Simulation summary

Formula & Case & Theory & Remark & Activation barrier from the separately adsorbed reactants [eV] \\
\hline
MoO(OH)Cl$_{2}$* + H* → MoOCl$_{2}$* + H$_{2}$O* on Mo(321) & - & RPBE//rev-vdW-DF2 & only an estimate, as no saddle converged; further bonds break past the saddle & 1.98 \\
reaction Ru(Me-amd)2* + H* → Ru(Me-amd)* + HMe-amd* on Ru(10-11) & HMe-amd: N,N'-dimethylacetamidine, Me-amd: N,N'-dimethylacetamidinate & RPBE//rev-vdW-DF2 & the saddle is only one stage's, and another may be higher; DFT didn't follow the whole path & 2.14 \\
CH$_{3}$C(O)O* + O* → CH$_{2}$C(O)O* + OH* on Rh(211) & - & rev-vdW-DF2 & this method missed its lab check & 1.55 \\
the reaction CHC(CF3)O* + O* → CC(CF3)O* + OH* on Ir(111) & - & RPBE//rev-vdW-DF2 & - & 1.75 \\